Calculated properties

MgCd4ZnO6 in Cm by r2SCAN+D3(BJ) (remark: doubtful: it includes the strain energy of another functional's geometry) => ΔHf -1.6 eV per atom
IrWO₅ in Amm2, No. 38, neutral iridium antisite on the tungsten site (IrW), 28-atom supercell by LDA => DOS near EF (about ±0.4 eV) 0.310 states/eV per atom
Mg₃ZnO₄(1 1 0) surface in P4/mmm, No. 123, 8.5 Å thick by HSEsol => calculated minimum direct energy gap 4.434 eV
SnSi3 in I-42d by vdW-DF-cx (remark: doubtful: the cell and its end members may not have kept one structure) => ΔE_mix vs. I41/amd Sn and I41/amd Si 115.0 meV atom⁻¹
hexagonal MgB₂, neutral hydrogen interstitial (Hᵢ), boron-rich, 24 atoms/cell by PBE (remark: doubtful: it includes the strain energy of another functional's geometry) => energy of formation 0.9 eV
Si4GeC2Sn in P3m1 by PET-MAD-S 1.6 (machine-learned potential) => C44 49.72 GPa, maximum phonon frequency at Γ (simulation cell) 758.7 cm^-1, enthalpy of mixing ΔH_mix from the P3m1 end members Si₄Ge₃Sn and Si₄C₃Sn 114.4 meV atom⁻¹
BSbO₄ in I4̄, No. 82, neutral lithium interstitial (Liᵢ), 24-atom supercell by r2SCAN => net spin magnetic moment per cell 1 Bohr magnetons, highest spin magnetic moment among all atomic sites 0.232 Bohr magnetons
L12 AuAg3 in Pm-3m, (111) surface, 7.0 Å film by PBEsol => surface energy 1.1 J m-2
InAlN₂(1 0 0) surface in Pna2₁, No. 33, 8.6 Å thick by PBE => ionization energy 5.3 eV
Ru₃Pt₅ in C2/m, No. 12 by PBEsol => DOS near EF (about ±0.4 eV) 1.094 states/eV per atom
Zn₂STe(112̄0) surface in R3m, No. 160, 8.1 Å thick by revPBE => ionization energy 5.4 eV
CoCu₂ in C2/m, No. 12 by r2SCAN => magnetic moment per atom 0.6 μB per atom
HfZrTiN₃ in P3m1, No. 156 by LDA+SOC => DOS near EF (about ±0.4 eV) 0.352 states/eV per atom
WTe2 in Pmn21, As substituting for Te (site 3 of 4), 1 in 16 by optB88-vdW (remark: doubtful: it includes the strain energy of another functional's geometry) => substitutional energy 0.4 eV
Hf₂TiNiSi₈ in Pm, No. 6, neutral interstitial hafnium (Hfᵢ), 24-atom supercell, elemental reference states by PET-OMat-S (machine-learned potential) => energy of formation 2.1 eV
thortveitite-type In₂Si₂O₇, nitrogen substitutional on oxygen (NO) (site 2 of 3), with 14.3% nitrogen by PBE+D3(BJ) => net spin magnetic moment per cell 1 Bohr magnetons, highest spin magnetic moment among all atomic sites 0.472 Bohr magnetons